Calculated properties

SG4 run on ScHfPt (Pnma), neutral O interstitial, 24-atom cell finished: DOS within ~0.4 eV of E_F = 0.678 states/eV per atom